crystal & space group & case & lab value & functional & remark & electron work function [eV] \\
\hline
(10$\bar{1}$0) trigonal AuCuSn$_2$ surface & No. 164 & slab thickness = 11.0 Å & - & PBEsol & - & 4.39 \\
(10$\bar{1}$0) trigonal Ti$_3$CN$_2$ surface & No. 164 & slab thickness = 10.4 Å & - & LDA & - & 3.80 \\
hcp Al & P63/mmc & (10-10) surface, 4.9 Å film & Al (α-Al, fcc, Fm-3m): work function 4.28 eV & r²SCAN & - & 4.06 \\
(100) tetragonal LuNi$_2$B$_2$C surface & No. 139 & slab thickness = 6.9 Å & - & PBE & - & 4.04 \\
monoclinic MnFeCl$_4$ & No. 12 & 2D sheet, number of layers: 2 & - & rev-vdW-DF2 & - & 5.78 \\
Li2Sn5 & P4/mbm & (100) surface, 15.3 Å film & - & r²SCAN & - & 3.77 \\
(110) tetragonal PbBi surface & No. 123 & slab thickness = 4.9 Å & - & PBE & - & 3.45 \\
(001) Mo surface & - & slab thickness = 6.3 Å & work function 4.53 eV (bcc, single crystal, (001) face) & PBEsol & - & 3.95 \\
TiIrO4 & Cmmm & (010) surface, 9.7 Å film & - & r²SCAN & - & 5.95 \\
(110) tetragonal ordered Cs$_{0.5}$Na$_{0.5}$Au surface & No. 123 & slab thickness = 11.1 Å & - & PBE & - & 2.98 \\
(111) Nb surface & - & slab thickness = 4.7 Å & work function 4.36 eV (bcc, single crystal, (111) face) & r²SCAN & - & 3.62 \\
BaSrPt2Sb6 & Amm2 & (110) surface, 10.6 Å film & - & PBE & - & 3.74 \\
TiNbO$_4$ & - & film, in (100) orientation,, ~10 Å slab cut parallel to {110} of the tetragonal parent structure, with Se occupying the outermost O sites & - & RPBE & - & 4.93 \\
HfSSe & - & neutral S vacancy (V$_{S}$) in a sheet, 36-atom host supercell & - & LDA & doubtful & 5.04 \\
RuB2 & Pmmn & (100) surface, 8.6 Å film & - & PBEsol & - & 5.11 \\
(110) TiN surface & - & slab thickness = 6.0 Å & TiN (Fm-3m): work function 4.6 eV & PBE & - & 3.28 \\
Sr2Ca2SiGe & Pmn21 & (100) surface, 4.9 Å film & - & LDA & - & 2.29 \\
AlB$_2$ & - & film, in (11$\bar{2}$0) orientation,, t ≈ 8 Å, outermost Al atoms replaced with Mg & - & SCAN & - & 4.29 \\
ZrTiTe4 & P2/m & sheet, 2 layers & - & r²SCAN & - & 4.98 \\
(100) tetragonal MgAg$_3$ surface & No. 139 & slab thickness = 6.1 Å & - & PBE & - & 3.80 \\
(010) orthorhombic PtPd$_5$Si$_3$ surface & No. 38 & slab thickness = 5.6 Å & - & r²SCAN & - & 4.70 \\
Mo2Fe & - & (001) film, about 13 Å thick ({110} on the underlying cubic axes), with W for the outermost Mo & - & PBE & - & 5.20 \\
(110) B2 ScRh surface & No. 221 & slab thickness = 11.3 Å & - & SCAN & - & 4.06 \\
(010) orthorhombic TaW surface & No. 65 & slab thickness = 9.1 Å & - & PBE & - & 4.76 \\